Computed values

Formula & Symmetry & Theory & Bulk modulus [GPa] \\
\hline
zircon-type samarium orthoarsenate & - & DFT (r2SCAN) & 135 \\
Y$_{4}$MgRu$_{3}$ & P4/mmm & DFT (r2SCAN) & 93 \\
Y3Cu2Ag3 & P-62m & DFT (r2SCAN) & 75 \\
La$_{4}$CuGa$_{3}$ & P4/mmm & DFT (r2SCAN) & 55 \\